crystal; symmetry; case; theory; ionization potential (IP) [eV]
trigonal CsMgTlCl6; P312; (11-20)-oriented surface, 6.6 Å film; HISS+SOC; 8.62